{"formula": "O dangling bond (backed by one Si) with added H near the interface of SiO2 on Si(001)", "case": "distance from interface 1 into the amorphous SiO2: 4.0 Å", "xc": "HSE06", "remark": "one site in one model; a lower structure may be missing; this method missed its lab check", "binding energy (positive if bound) relative to interstitial H 2.3 Å into the amorphous SiO2 (Fermi level at the VBM of Si) [eV]": 3.32, "binding energy (positive if bound) relative to interstitial H 2.3 Å into the amorphous SiO2 (Fermi level at mid-gap of Si) [eV]": 3.32}